Computed values

Q: What does r2SCAN+rVV10 give for Cu2MoTi3 in No. 123?
A: The volume is 14.7 Å³ per atom.

Task: estimate the hybrid DFT (HSE06) result for CaO2 in No. 15.
Answer: volume 12.4 Å³ per atom

Task: estimate the DFT (PBEsol) result for BaGa4Ge3 in No. 123.
Answer: volume 21.3 Å³ per atom

Task: estimate the MACE-MPA-0+D3(BJ) (machine-learned potential) result for Cd2NaSScSe3 in No. 8.
Answer: volume 28.2 Å³ per atom

Task: estimate the PET-OMAD-S (machine-learned potential) result for InGa2P2As in Imm2.
Answer: volume 22.6 Å³ per atom

Q: What does DFT (r2SCAN) give for Br2F2KRb in No. 107?
A: The volume is 25.4 Å³ per atom.

Task: estimate the DFT (r2SCAN) result for Ca2LaO6Ru in No. 2 (remark: not the ground state).
Answer: volume 13.9 Å³ per atom

Q: What does rev-vdW-DF2 give for NaCd2GaSe2S2 in Fmm2?
A: The volume is 26.5 Å³ per atom.

Task: estimate the GFN1-xTB (tight binding) result for Ga5P4Sb in Cm.
Answer: volume 23.6 Å³ per atom

Task: estimate the DFT (r2SCAN) result for CdCu2S2SiTe2 in No. 5 (-1% uniaxial strain along [001]).
Answer: volume 23.2 Å³ per atom

Task: estimate the HISS result for SSe3Sn5Te in No. 160 (-0.75% uniaxial strain along [0001]).
Answer: volume 28.2 Å³ per atom

Q: What does DFT (PBEsol) give for C3Ca3Se in No. 187 (-1% biaxial strain in the (0001) plane)?
A: The volume is 18.1 Å³ per atom.

Q: What does r2SCAN+D3(BJ) give for Ta2V2W3 in No. 166?
A: The volume is 15.4 Å³ per atom.

Task: estimate the DFT (r2SCAN) result for Pb2HfTiO6 in Imm2.
Answer: volume 14.2 Å³ per atom

Q: What does DFT (PBEsol) give for half-Heusler GeIrTa (+2.4% biaxial strain in the (110) plane)?
A: The volume is 18.1 Å³ per atom.

Task: estimate the DFT (r2SCAN) result for Cd2SeSn2Te3 in No. 6.
Answer: volume 34.0 Å³ per atom